First-principles data

| Crystal | System | Theory | Remark | Lower limit of log10 of the uptake rate on Cu(111) over that on Ta2O5 (150 °C) | Lower limit of log10 of the uptake rate on Cu(111) over that on Ta2O5 (250 °C) | Lower limit of log10 of the uptake rate on Cu(111) over that on Ta2O5 (350 °C) |
|---|---|---|---|---|---|---|
| clean Cu(111) compared with amorphous Ta₂O₅ with an OH density of 4.7 nm⁻² | initial uptake of tetraisopropoxohafnium with no inhibitor, gas-phase precursor at a pressure of 10 Pa | transition-state theory on rev-vdW-DF2//r2SCAN+rVV10 (no better than guessing on published processes) | this method missed its lab check on sticking probabilities; first steps on ideal surfaces, not a film's selectivity; one patch of a glass that a learned potential made; the limits are for a further step that takes 1 s or no time; the slab has a lower form; this approach missed its lab check on selectivity; uptake on Cu(111) may be too high; uptake on Ta2O5 may be too high | -1.2 | -2.4 | -3.1 |